When a (112̄0)-oriented surface of ordered CdSe₀.₅Te₀.₅ (P3m1) (4.4 Å film) is calculated with DFT-PBEsol, the surface energy σ is 0.2 J/m^2.

We ran DFT-PBE on a (112̄0)-oriented surface of ordered ZnS₀.₅Se₀.₅ (P3m1) (7.9 Å film) and found that its calculated E_gap is 2.3 eV.

When SnSi2O6 (C2) is calculated with DFT-PBE, the lattice parameter along the a axis is 9.360 angstrom, the lattice parameter b is 4.965 angstrom and the lattice parameter c is 5.766 angstrom.

When a neutral Ga-on-As antisite in Ga3AlN3As (P3m1) (32-atom cell) is calculated with WC, the density of states N(E) averaged over approximately E_F ± 0.4 eV is 0.111 states/eV per atom.